DFT-r2SCAN run on AgPtO3 [Cmmm] finished: enthalpy of formation = -0.46 eV/atom